Computed values

- InFe2B2 (space group Cmmm): GGA-PBEsol (remark: not the ground state) total magnetic moment per atom 0.39 μB per atom
- SnCuO3 (space group Pmma): PBEsol+SOC total magnetic moment per atom 0.19 μB per atom
- InTl2Co4Mn (space group Pmmm): HLE17 total magnetic moment per atom 1.08 μB per atom
- Na2MnSnTe4 (space group P-4): r²SCAN (remark: doubtful: it relaxed to a cell whose proportions differ from the given one's by over 8%) total magnetic moment per atom 0.00 μB per atom